{"compound": "TaAgS2", "space_group": "P63/mmc", "system": "V_Ta^0 center, 32-atom host supercell, chemical potentials taken from the elemental phases", "method": "PET-OMat-S (machine-learned potential)", "E_form [eV]": 4.2}
{"compound": "westerveldite (FeAs)", "system": "(001) surface, 11.8-Å-thick slab", "method": "MACE-MPA-0 (machine-learned potential)", "remark": "not the ground state", "specific surface energy [J m⁻²]": 1.3}
{"compound": "SrLa4Te5", "space_group": "I4/mmm", "system": "Sr_i^0 center, periodic cell with 30 atoms", "method": "N12", "near-Fermi-level density of states (DOS, window half-width ≈ 0.4 eV) [states/eV per atom]": 0.988}
{"compound": "Mg2WMoO6", "space_group": "R3", "system": "Zn_Mg center (site 1 of 2), substituted fraction x = 1/8", "method": "r²SCAN", "energy of substitution [eV]": 2.8}
{"compound": "RuCu8Al3", "space_group": "P3m1", "system": "Ru_Cu^0 center (site 1 of 8), periodic cell with 36 atoms", "method": "r²SCAN", "average outward displacement of the defect's nearest neighbors [Å]": 0.017, "largest displacement magnitude among host-lattice atoms [Å]": 0.227}
{"compound": "GaAlPSb", "space_group": "Cm", "system": "(010) surface, 6.1 Å film", "method": "MACE-MPA-0 (machine-learned potential)", "specific surface energy [J m⁻²]": 0.5}
{"compound": "SrIrCoB2", "space_group": "I-4m2", "method": "PET-OMat-S (machine-learned potential)", "Voigt–Reuss–Hill shear modulus [GPa]": 62.63, "E_Hill [GPa]": 155.6, "elastic stiffness coefficient c11 [GPa]": 254.5, "elastic stiffness coefficient c12 [GPa]": 89.57, "elastic stiffness coefficient c13 [GPa]": 28.89, "elastic stiffness coefficient c33 [GPa]": 151.1}
{"compound": "In4Ga3P6As", "space_group": "R3m", "system": "Sb_P center (site 1 of 6), substituted fraction x = 1/18", "method": "r²SCAN", "unit-cell edge length a [Å]": 4.078, "cell length c [Å]": 70.27, "doped-site bond distance d_avg, averaged over the 4 nearest neighbours [Å]": 2.678, "relative change in mean atomic volume [%]": 1.569}